Computed values

monoclinic HfO2 (P21/c), Bi on Hf's site, charge 0, spin 1/2, about C1 symmetry, nucleus: O with 3 Hf at 2.15 to 2.22 Å, 1 Bi at 2.26 Å and 1 O at 2.47 Å, 2.26 Å from the atom with the most spin by HSE06 (remark: this charge is never the stable one) => isotropic hyperfine parameter a for ¹⁷O -59.0 MHz, axial component of the ¹⁷O hyperfine tensor, (A∥ − A_iso)/2 -22.5 MHz, ¹⁷O quadrupole coupling constant -2.33 MHz, EFG asymmetry (V_xx − V_yy)/V_zz 0.19, N↑ − N↓ in the atom's Voronoi cell 0.134 electrons, spin-up minus spin-down s occupation in the atom's PAW sphere 0.008 electrons
theta-alumina (C2/m, monoclinic), substitutional F on the O site paired with substitutional N on the O site (F_O–N_O), charge -1, spin 1/2, on the O site with 3 Al at a mean 1.83 Å and the O site with 4 Al at a mean 1.93 Å, about C1 symmetry, nucleus: O with 3 Al at 1.77 to 1.79 Å, 1.77 Å from the atom with the most spin by HSE06 (remark: this charge is never the stable one) => isotropic hyperfine parameter a for ¹⁷O -163 MHz, axial component of the ¹⁷O hyperfine tensor, (A∥ − A_iso)/2 -11.5 MHz, ¹⁷O quadrupole coupling constant 2.86 MHz, EFG asymmetry (V_xx − V_yy)/V_zz 0.36, N↑ − N↓ in the atom's Voronoi cell 0.087 electrons, spin-up minus spin-down s occupation in the atom's PAW sphere 0.017 electrons
m-zirconia, substitutional Ta on the Zr site paired with substitutional Y on the Zr site (Ta_Zr–Y_Zr), charge +1, spin 1/2, about C1 symmetry, nucleus: O with 1 Ta at 1.91 Å, 1 Zr at 2.22 Å and 1 Y at 2.23 Å, 2.86 Å from the atom with the most spin by r2SCAN on HSE06 geometries (remark: in a test radical the isotropic part was over 25% off the all-electron value) => isotropic hyperfine parameter a for ¹⁷O -7.28 MHz, axial component of the ¹⁷O hyperfine tensor, (A∥ − A_iso)/2 -6.69 MHz
ordered Hf0.5Zr0.5O2 (Pc, monoclinic), substitutional Sc on the Hf site (Sc_Hf), polar orthorhombic phase, Hf and Zr in alternate (001) planes, charge +1, spin 1, about C1 symmetry, nucleus: O with 1 Sc at 2.15 Å, 1 Hf at 2.25 Å and 1 Zr at 2.27 Å, with the most spin, mean of 2 alike by PBEsol on HSE06 geometries (remark: a lower, rearranged state exists) => isotropic hyperfine parameter a for ¹⁷O -11.1 MHz, axial component of the ¹⁷O hyperfine tensor, (A∥ − A_iso)/2 -40.1 MHz, ¹⁷O quadrupole coupling constant -8.20 MHz, N↑ − N↓ in the atom's Voronoi cell 0.561 electrons